## Cl-for-Si substitution at the B20 CoSi(001)‖Ru(0001) coincidence interface, area per solute 0.96 nm², surface cell ratio 5:15, relative rotation 11.6°, residual Ru strain 2.5% / -1.4%
DFT-r2SCAN results
remark: not checked against measurements; an idealized interface, with no sites tried inside the Ru; r2SCAN probably overstates its magnetism; may not be fully relaxed; the host has moments that may be an artifact; the interface was relaxed in a higher electronic state; the conductor would break within itself first
surface segregation energy of the solute from a substitutional site in bulk CoSi to the Ru fracture surface, negative when segregation is favorable: -5.34 eV